r2SCAN gives an O atom (bonded to 2 In and 2 Ga; to 1 In and 2 Ga without the defect; 3.20 Å from the defect) at interstitial H (charge +1; as a hydroxyl; nearest metals Zn at 2.4 Å, In at 2.7 Å, In at 2.8 Å, Zn at 2.9 Å and Ga at 3.2 Å) in amorphous 1:4:1 indium-gallium-zinc oxide (remark: not checked against measurements; a learned potential made the glass; without the cell's charged background, about 0.2 eV higher per unit of positive charge; with the core hole its sign may differ) an initial-state O 1s binding-energy shift (relative to its element's mean in the defect-free film) of 0.17 eV and an initial-state O 1s binding-energy shift (relative to the same atom without the defect) of 0.27 eV.
r2SCAN on HSE06 geometries gives Zn_Si-Na_i in diamond cubic Si (Fd-3m) (charge 0, spin 1/2, about Cs symmetry, nucleus: Si with 3 Si at 2.33 to 2.40 Å, 1 Zn at 2.45 Å and 1 Na at 2.73 Å, 4.02 Å from the atom with the most spin, mean of 2 alike) (remark: probably depends on the cell's size) a net spin on the atom (in its Voronoi cell) of 0.027 electrons.
PBEsol gives amorphous Ru36Ta24C40 (melt-quenched) (remark: some light atoms bonded to each other; a learned potential made the glass) a density of 12.0 g/cm³.
HSE06-D3(BJ) predicts that the band of the O-H stretch of hydrogen-bonded OH bonded to Hf and Si (one mode per cell) at the reacting site before the step O-HfBr3* + NH3 → O-HfBr2(NH2)* + HBr (earlier: HfBr4 binds at O-H and loses Br as HBr) on α-cristobalite SiO2(101) with 4.9 single silanols per nm² (1.6 nm² cell) has a mean length of the stretching bonds of 0.972 Å.
PBEsol predicts that the band of the Si-H stretch of SiH bonded to three Ru (one mode per cell) at the reacting site before the step SiH2* → SiH* + H* (earlier: SiH4 dissociates at its bond to H, then the fragment gives H to the face) on clean Ru(0001) (cell covering 1.0 square nanometres) (remark: one H had left the Si atom beforehand, which the equation doesn't show) has a mean length of the stretching bonds of 1.506 Å.
HSE06 gives C_P-S_P in zinc-blende InP (F-43m) (ground-state configuration in each charge state) a lowest principal value of the elastic dipole (positive if it expands the crystal) (charge 0) of -9.3 eV, a middle principal value of the elastic dipole (positive if it expands the crystal) (charge 0) of -9.3 eV and a highest principal value of the elastic dipole (positive if it expands the crystal) (charge 0) of -8.4 eV.
rev-vdW-DF2 gives an ordered monolayer of the thiol C10H5F17S (R-SH → RS* + ½ H2, R = 1H,1H,2H,2H-perfluorodecyl) on clean Rh(111) (Γ = 3.22 molecules nm⁻², 2/cell) (remark: not checked against measurements) a reaction energy per molecule (from the uncoated surface and the gas, negative if favourable) of -2.65 eV, a reaction energy per area (from the uncoated surface and the gas, negative if favourable) of -8.5 eV/nm² and a work function of the uncoated surface of 5.45 eV.
HSE06-D3(BJ)//r2SCAN+rVV10 gives the etch step (*N)2(*NH)Si(NH2) + HF(g) → (*N)(*NH)SiF(NH2) + *NH (HF breaking the Si-N back bond (to *N), with a neighbouring group of the surface as the proton's relay) on amorphous Si3N4 with 4.3 NH2 and 4.3 NH per nm² (at the Si that starts bonded to N at 1.71, N at 1.71, N at 1.81 and N at 1.85 Å, whose 1.85 Å bond breaks, 1.16 nm² cell) (remark: one patch of a glass that a learned potential made; one site of one small amorphous model; the surface is metastable, as it has a lower form) a calculated gap of the thin slab with its surface states (before the step) of 4.34 eV, a highest occupied level of the slab (before the step, relative to vacuum) of -5.17 eV and a lowest unoccupied level of the slab (before the step, relative to vacuum) of -0.83 eV.